Calculated properties

formula & space group & method & remark & transverse sound velocity vt of the polycrystalline aggregate [km/s] & θD^el [K] \\
\hline
triclinic Cu4SiGeS6 & No. 1 & MACE-MPA-0 (machine-learned potential) & - & 2.677 & 339.0 \\
monoclinic Al4Pt4NiCoTi2 & No. 8 & DFT-PBEsol & - & 2.649 & 367.4 \\
orthorhombic MgCa4TeS4 & No. 71 & DFT-PBEsol & - & 3.397 & 393.8 \\
monoclinic Bi2La2O4TeSe & No. 6 & SevenNet-0 (machine-learned potential) & - & 1.505 & 179.7 \\
La3Cu4Al3In & R3m & PET-OMat-S (machine-learned potential) & - & 2.133 & 256.7 \\
cubic GaAlSr6O2 & No. 225 & DFT-PBEsol & - & 2.315 & 258.0 \\
MgAlGaSe2Te2 & C2 & PET-OMat-S+D3(BJ) (machine-learned potential) & - & 1.959 & 213.7 \\
monoclinic Ti8Si2CN3 & No. 8 & PET-OMAD-S (machine-learned potential) & - & 4.705 & 680.7 \\
monoclinic W6Si3CN2 & No. 3 & DFT-r2SCAN & - & 2.829 & 402.3 \\
hexagonal Pt6MoCr & No. 187 & MACE-MPA-0 (machine-learned potential) & - & 2.250 & 303.7 \\
orthorhombic SnGaMg2Sr2 & No. 26 & PET-OMat-S (machine-learned potential) & - & 2.239 & 240.7 \\
tetragonal NiNbSi2 & No. 129 & DFT-PBEsol & - & 4.256 & 589.8 \\
Ta8VMo3 & I4mm & MACE-MPA-0 (machine-learned potential) & - & 1.990 & 259.2 \\
Mo12SnPb3 & Fm-3 & PET-OMat-S (machine-learned potential) & - & 2.764 & 356.7 \\
monoclinic Ba2OHI & No. 12 & DFT-PBEsol & - & 1.639 & 180.6 \\
monoclinic Zn2Be2Te3Se & No. 6 & PET-MAD-S 1.6+D3(BJ) (machine-learned potential) & - & 2.475 & 285.2 \\
triclinic Cu4Ge2SeS5 & No. 1 & SevenNet-0+D3(BJ) (machine-learned potential) & - & 1.921 & 244.7 \\
orthorhombic Pt5Rh2Ag2 & No. 44 & PET-OMAD-S (machine-learned potential) & - & 2.053 & 279.2 \\
La2AlGaO6 & P21/c & DFT-HSE06 & - & 3.491 & 518.0 \\
Hf4Si4TeS3 & I4mm & PET-OMat-S (machine-learned potential) & doubtful: it relaxed to a cell whose proportions differ from the given one's by over 8% & 2.659 & 323.9 \\
monoclinic AuCuPd7 & No. 8 & DFT-r2SCAN & - & 1.925 & 263.2 \\
orthorhombic CaSrNH & No. 74 & PET-OMAD-S (machine-learned potential) & - & 3.892 & 490.7 \\
orthorhombic MoNb3ZrHfN6 & No. 38 & PET-OMAD-S (machine-learned potential) & - & 3.943 & 593.6 \\
rhombohedral BiIr4Sb3Se4 & No. 146 & PET-MAD-S 1.6 (machine-learned potential) & - & 2.574 & 310.1 \\
tetragonal Mn5Si & No. 123 & DFT-PBEsol & - & 4.018 & 609.3 \\
triclinic Li2RbCsSiO4 & No. 2 & SevenNet-0+D3(BJ) (machine-learned potential) & - & 2.469 & 332.9 \\
orthorhombic RhIr3Ru2Zr2 & No. 69 & MACE-MPA-0 (machine-learned potential) & - & 2.896 & 383.4 \\
orthorhombic CoRhMoTa & No. 69 & PET-OMat-S (machine-learned potential) & - & 2.300 & 317.0 \\
monoclinic InAu3Ag2 & No. 5 & SevenNet-l3i5 (machine-learned potential) & - & 0.894 & 114.2 \\
tetragonal Ni3Co2 & No. 139 & DFT-PBEsol & doubtful: it relaxed to a cell whose proportions differ from the given one's by over 8% & 3.610 & 548.8 \\
monoclinic Pb2Cd2RbCs3 & No. 6 & PET-OMat-S (machine-learned potential) & - & 1.002 & 90.58 \\
orthorhombic Mg4SiGeO8 & No. 26 & rigid-ion Morse (force field) & - & 3.927 & 589.0 \\